1. La2Mn4Sn4Y (No. 71): HSE06 (remark: not the ground state) electronic density of states near the Fermi level (within about 0.4 eV) 0.509 states/eV per atom, degree of spin polarisation around EF -57.99 %, highest spin magnetic moment among all atomic sites 4.419 Bohr magnetons
2. Ti5Cu4Al (P4/mmm): r2SCAN volume 14.5 Å3/atom